Simulation summary

compound; case; theory; remark; result
Si(100)-(2×1), with one Cl on each dimer atom; "etch step (*Si)SiCl3 + *Si-Cl → *Si-*Si + SiCl4(g), where the two that stay were already bonded before the step (SiCl4 leaving, with a neighbour's Cl; once the site has reacted with 2 HCl), 1.18 nm² cell"; RPBE//r2SCAN+rVV10; "r2SCAN+rVV10 missed its lab check on barriers; includes the strain of a crowded layer"; "barrier height 0.73 eV; ETS − E_products(ads) 1.19 eV"
α-quartz SiO2(0001) with a geminal silanol density of 9.7 nm⁻²; "etch step (*O)SiF3 + HBr(g) → *OH + SiBrF3(g) (HBr breaking the last Si-O back bond; once the site has reacted with 1 HF), supercell cross-section 1.44 nm²"; rev-vdW-DF2//r2SCAN+rVV10; r2SCAN+rVV10 missed its lab check on barriers; "Ea (from the adsorbed state) 1.50 eV; ETS (relative to separated reactants) 1.27 eV; transition-state energy relative to the adsorbed products 1.42 eV; effective activation energy Ea,eff (largest rise from any state to any subsequent state, desorption included) 1.50 eV"